Calculated properties

r2SCAN+U run on FeAl10Mo9O30 (space group P1) finished: net magnetization = 0.00 μB per atom
DFT-r2SCAN run on Y3IrO (space group Cmcm, orthorhombic) finished: net magnetization = 0.00 μB per atom
DFT-r2SCAN run on Nb9B2N8 (space group P-6m2, hexagonal) finished: net magnetization = 0.00 μB per atom
DFT-r2SCAN run on Mg9W12(OH)2S24Br16 (space group C2, monoclinic) finished: net magnetization = 0.00 μB per atom